Computed values

| crystal | space group | system | functional | remark | result |
|---|---|---|---|---|---|
| o-HfO$_2$ | Pca2$_1$ | silicon replacing hafnium paired with yttrium replacing hafnium, charge 0, spin 1/2, about C1 symmetry, nucleus: O with 3 Hf at 2.08 to 2.22 Å and 1 O at 2.19 Å, 2.19 Å from the atom with the most spin | DD-PBE0 on HSE06 geometries | a lower, rearranged state exists; the electron may be partly the host's own | Fermi contact hyperfine coupling a$_{iso}$ of ¹⁷O -62.2 MHz; uniaxial hyperfine constant b of the oxygen-17 nucleus (A∥ = a + 2b) -57.6 MHz; C$_Q$(¹⁷O) -4.31 MHz; local spin population from Voronoi analysis 0.349 electrons |
| elementary step SiHCl$_3$* → SiHCl$_2$* + Cl* on the Ni/Si-terminated NiSi(111) surface precovered by 0.6 iPr-dad nm⁻² | - | 1.54 nm² cell, iPr-dad: 1,4-diisopropyl-1,4-diazabutadiene | rev-vdW-DF2 | not checked against measurements | Δ$_r$E for separately adsorbed species -1.50 eV |
| Si(100)-(2×1) with coadsorbed NH$_2$ and H (one pair per dimer, all NH$_2$ along one edge of the dimer row) | - | band of the symmetric N-H stretch of NH2 bonded to Si (2 modes per cell) at the reacting site after the step N-H* + HfCl4 → N-HfCl3* + HCl, 1.2 nm² cell | r2SCAN+rVV10 | not checked against measurements; the product may have lower forms | IR intensity per cell with the field normal to the surface 6.0 km/mol |
| amorphous SiO$_2$ with a free OH coverage of 1.4 per nm² | - | reaction Si* + Hacac(g) → Si(acac)* + H* (on O) at a top Si atom (originally bonded to 4 O), 1.45 nm² cell | rev-vdW-DF2//r2SCAN+rVV10 | not checked against measurements; another Si also takes a fifth neighbour, which the equation doesn't show; one patch of a glass that a learned potential made; the site is in a strained three-membered ring; the surface is metastable, as it has a lower form | reaction energy of the ligand's uptake -1.88 eV |
| atomic chlorine adsorbed as a layer on Rh(100) | - | 1.16 nm² cell | RPBE//rev-vdW-DF2 | at best metastable in rev-vdW-DF2; lies above a mixture of thinner and denser layers in rev-vdW-DF2 | integral formation energy per adsorbate at 12.0 nm⁻², referred to gaseous Cl$_2$ -0.68 eV |
| amorphous InGaZnO4 of low density (5.53 g/cm³) | - | O atom (neighbours Zn at 2.03 Å (which has 4 O), In at 2.07 Å (5 O), In at 2.12 Å (5 O), In at 2.42 Å (4 O); 4.47 Å from the defect) at an O vacancy holding one H (charge 0; as H on metal; the missing O was bonded to 1 In, 1 Ga and 1 Zn; nearest metals Ga at 1.7 Å, Zn at 2.2 Å, In at 2.6 Å, Zn at 3.1 Å and Zn at 3.5 Å) | LAK on r2SCAN geometries | not checked against measurements; a learned potential made the glass; this form is never the stable one in HSE06 | isotropic ¹⁷O hyperfine constant a$_{iso}$ -96.0 MHz; principal ¹⁷O HFCC (smallest in magnitude) -85.0 MHz; principal ¹⁷O HFCC (middle in magnitude) -85.0 MHz; oxygen-17 principal hyperfine parameter A of largest magnitude -118 MHz |
| hydroxyl-covered (0001) face of alpha-Al$_2$O$_3$ with 15.3 bridged OH groups/nm² | - | band of the rock of CH2 bonded to C and Si (mixed with the rock of CH3 bonded to C; rock of CH2 bonded to two C; the higher in wavenumber of 2 such; one mode per cell) at the reacting site after the step O-H* + Si(nPr)Cl3 → O-Si(nPr)Cl2* + HCl, 1.4 nm² cell | r2SCAN+rVV10 | not checked against measurements; the product may have lower forms | IR intensity per cell with the field normal to the surface 0.8 km/mol |
| gaseous VCl3(NEt2) | - | name: trichloro(diethylamido)vanadium | ωB97M-V//ωB97X-D3(BJ) | not checked against measurements | EA (vertical) 2.51 eV; adiabatic electron affinity E$_{ea}$ 3.09 eV |
| non-crystalline Ga-Zn oxide of metal composition Ga:Zn = 1:2 | - | O atom (bonded to 1 Ga and 2 Zn; 3.78 Å from the defect) at an O vacancy holding one H (charge +1; as H on metal; the missing O was bonded to 1 Ga and 3 Zn; nearest metals Ga at 1.8 Å, Zn at 2.0 Å, Zn at 2.3 Å, Zn at 3.1 Å and Ga at 3.4 Å) | DFT (r2SCAN) | not checked against measurements; a learned potential made the glass; includes a lasting rearrangement of the glass; without the cell's charged background, about 0.2 eV higher per unit of positive charge; with the core hole its sign may differ | initial-state O 1s core-level shift (CLS) from the mean O binding energy in the defect-free film -0.09 eV; initial-state chemical shift of the O 1s XPS binding energy from the same atom's defect-free value -0.01 eV |
| rhenium adatom on platinum (111) | - | - | transition-state theory on RPBE with r2SCAN+rVV10's prefactor | the same calculation in r2SCAN+rVV10 missed its lab check on barriers | surface-diffusion hop rate per path, lowest-barrier direction, 25 °C 21000 s⁻¹; surface-diffusion hop rate per path, lowest-barrier direction, 100 °C 1e+06 s⁻¹; surface-diffusion hop rate per path, lowest-barrier direction, 250 °C 8.7e+07 s⁻¹; surface-diffusion hop rate per path, lowest-barrier direction, 400 °C 1e+09 s⁻¹ |
| amorphous indium gallium zinc oxide with an atomic ratio of In:Ga:Zn = 2:1:3 | - | O atom (bonded to 3 In and 1 Zn; 2.49 Å from the defect) at interstitial H (charge +1; as a hydroxyl; nearest metals Zn at 2.4 Å, In at 2.5 Å, Zn at 2.7 Å, In at 2.7 Å and Ga at 3.0 Å) | DFT (r2SCAN) | not checked against measurements; a learned potential made the glass; includes a lasting rearrangement of the glass; without the cell's charged background, about 0.2 eV higher per unit of positive charge; with the core hole its sign may differ | initial-state O 1s core-level shift (CLS) from the mean O binding energy in the defect-free film 0.27 eV; initial-state chemical shift of the O 1s XPS binding energy from the same atom's defect-free value 0.07 eV |
| the aqueous cleavage of the Ta-O bond of TaO(OH)2-OTaO(OH)2 (a cluster model of Ta2O5) by F⁻ | - | 4 further explicit waters, etchant at 1 mol/L, a path on which the metal first binds the new group | ωB97M-V/C-PCM//B3LYP-D4 | this method missed its lab check; the metal has fewer neighbors than in many solids, so may react far more easily than its film; the metal may hold too few waters; ωB97M-V's barriers on metals are below measured ones; forms with a further bridge, which can be much lower, were left out | largest free energy barrier at 25 °C measured from the reactants or any preceding minimum 71.4 kJ/mol; log10 k (Eyring, per bond, k in s⁻¹, 25 °C, 1 M etchant) 0.3 |
| bromine transfer from adsorbed SiHBr$_2$ to the Si-terminated (10$\bar{1}$1) surface of hexagonal MoSi$_2$ to form adsorbed SiHBr | - | - | rev-vdW-DF2 | this method missed its lab check; the surface itself rearranges; a bond is so stretched that an adsorbate may be little more than its pieces; the path may not begin at the reactant's pose | activation barrier relative to the adsorbed reactant 0.20 eV |
| amorphous indium gallium zinc oxide with an atomic ratio of In:Ga:Zn = 5:1:6 | - | Zn atom (neighbours O at 1.95, 1.98 and 1.99 Å; H at 1.74 Å; nearest metal Zn at 2.75 Å; 1.74 Å from the defect) at an O vacancy holding one H (charge +1; as H on metal; the missing O was bonded to 3 In and 1 Zn; nearest metals Zn at 2.0 Å, In at 2.3 Å, In at 2.4 Å, In at 2.8 Å and In at 2.8 Å) | r2SCAN ΔSCF | not checked against measurements; a learned potential made the glass; without the cell's charged background, about 0.2 eV higher per unit of positive charge | Zn 2p core-level shift (CLS) from the mean Zn binding energy in the pristine film 0.45 eV |
| cubic Y$_2$O$_3$ | Ia$\bar{3}$ | cobalt replacing yttrium, charge +2, spin 3, on the Y site with 6 O at a mean 2.28 Å, about C1 symmetry, nucleus: O with 3 Y at 2.25 to 2.35 Å, 2.85 Å from the atom with the most spin | hybrid DFT (HSE06) | a lower, rearranged state exists | ¹⁷O HFC principal value A$_{ii}$ (lowest in magnitude) 13.8 MHz; ¹⁷O HFC principal value A$_{ii}$ (second largest in magnitude) 13.9 MHz; oxygen-17 hyperfine interaction tensor eigenvalue farthest from zero -47.6 MHz; core spin-polarisation contribution to A$_{iso}$(¹⁷O) 17.3 MHz |
| monoclinic ZrO2 | P21/c | F on O's site next to Nb on Zr's site, charge 0, spin 1, on the O site with 3 Zr at a mean 2.09 Å, about C1 symmetry, nucleus: Zr with 7 O at 2.06 to 2.27 Å, 3.38 Å from the atom with the most spin | r2SCAN on HSE06 geometries | hardly checked against measurements for such a metal; the isotropic part is numerically unsure by about 3 MHz; the isotropic part lacks core polarization; in a test radical the isotropic part was over 25% off the all-electron value | a$_{iso}$(⁹¹Zr) -3.43 MHz |
| beta-Si$_3$N$_4$ | P6$_3$/m | vacancy on the silicon sublattice paired with hydrogen in an interstitial position, net spin 1 μB at charge 0 and 0 μB at charge -1 | DFT (r2SCAN) | - | offset ΔQ of the potential energy curve minima for charge states 0 and -1 0.92 amu^½ Å; maximum displacement of any atom between the q = 0 and q = -1 geometries 0.09 Å |
| boundary diffusion of Si in hcp Ru along the (11$\bar{2}$1)[1$\bar{1}$00] symmetric tilt boundary | - | - | DFT (r2SCAN) | this method missed its lab check | Arrhenius activation energy for diffusion along [1$\bar{1}$00], including any point-defect formation term 3.07 eV; Arrhenius activation energy for diffusion along [11$\bar{2}$$\bar{6}$], including any point-defect formation term 3.14 eV; activation energy in the easiest direction minus the bulk value -1.25 eV; activation energy of the triple product sδD_gb minus that of bulk diffusion (easiest direction) -2.00 eV |
| beta-Ga$_2$O$_3$ | - | beryllium replacing gallium paired with chlorine replacing oxygen, charge +2, at a 4-fold site of Ga and a 3-fold site of O, C1 symmetry, local vibrational mode: the highest of 2 | DFT (r2SCAN) | the ground state's spin is unsure | mode kinetic energy fraction on the defect Be 0.66; fractional contribution to the kinetic energy of the mode from one oxygen atom located 1.57 Å from the defect beryllium 0.17; fractional contribution to the kinetic energy of the mode from one oxygen atom located 1.58 Å from the defect beryllium 0.10 |
| amorphous indium gallium zinc oxide with an atomic ratio of In:Ga:Zn = 2:3:1 | - | H atom (neighbours Ga at 1.67 Å (which has 4 O); nearest O at 2.43 and 2.56 Å) at an O vacancy holding one H (charge 0; as H on metal; the missing O was bonded to 1 In, 2 Ga and 1 Zn; nearest metals Ga at 1.9 Å, Zn at 2.1 Å, Ga at 2.5 Å, In at 2.7 Å and Ga at 3.3 Å) | LAK on r2SCAN geometries | a learned potential made the glass; it may ionize in a larger cell; this form is never the stable one in HSE06 | N$_s$↑ − N$_s$↓ in the atom's PAW sphere 0.006 electrons |
| a-In-Al-Zn-O (In:Al:Zn = 3:1:2) containing an H_i defect | - | - | hybrid DFT (HSE06) | a learned potential made the glass; not checked against measurements; leaves out levels buried in the valence band; some of its traps are shallow in r2SCAN, and may ionise in a larger cell | std. dev. over sites of the occupied Kohn-Sham defect eigenvalue, charge -1, hydroxyl adjacent to two trapped electrons 0.42 eV |
| CH$_2$CH$_2$I adsorbed on Ir(111) with a precoverage of 2.9 PF$_3$ nm⁻² | - | 1.03 nm² cell | rev-vdW-DF2 | - | q$_{ads}$ (Bader) 0.24 e; work-function difference between the surface with and without the adsorbate -0.71 eV; highest unscaled harmonic adsorbate frequency ω$_{max}$ 3050 cm-1 |
| SiC | P6$_3$mc | Sc substituting for Si at an a-type threading edge dislocation (TED), 4H polytype, Burgers vector 1/3⟨11-20⟩, line along [0001], glide plane (1-100), lowest core structure found, one defect per 10.1 Å of line | HSE06 on r2SCAN geometries | not checked against measurements | stable q (core site, E$_F$ − E$_V$ = E$_g$/2) -1 e; lowest-formation-energy charge state in the bulk crystal, E$_F$ at midgap -1 e; core-site defect level (0/-1) above bulk E$_v$ 1.01 eV; bulk defect level (0/-1) above E$_v$ 0.44 eV |
| conversion of H2O2 + Si(OH)3(NHSi(OH)3) to Si(OH)3(NH2) + Si(OH)3(OOH) in water | - | un-ionized molecules at 1 M in pure water, without explicit solvation | ωB97M-V/C-PCM//B3LYP-D4 | checked against only a few measurements | Gibbs free energy of reaction at 25 °C -21.1 kJ/mol |